Simulation summary

At the PBE level, ScTaSb2Cl2 (No. 10) (under an applied pressure of 8 GPa) shows a density of states within about 0.2 eV of the Fermi level of 0.492 states/eV per atom.
At the PBE+D3 level, Li$_{3}$Pb (No. 225) shows a density of states within about 0.2 eV of the Fermi level of 0.312 states/eV per atom, a mean Fermi velocity of 8.527 10⁵ m/s, a shear modulus (Hill average) of 18.52 GPa, a Young's modulus (Hill average) of 45.57 GPa, an elastic constant C11 of 37.29 GPa and an elastic constant C12 of 23.61 GPa.
At the PBE level, NbTiCo4 (F-43m) shows a density of states within about 0.2 eV of the Fermi level of 1.467 states/eV per atom, a spin polarisation near the Fermi level of -2.81 % and a largest spin moment on one atom of 0.209 μB.
According to PBE, rhodium monogermanide (No. 186) has a density of states within about 0.2 eV of the Fermi level of 0.519 states/eV per atom and an energy relative to the Pm-3m structure of 307.3 meV/atom.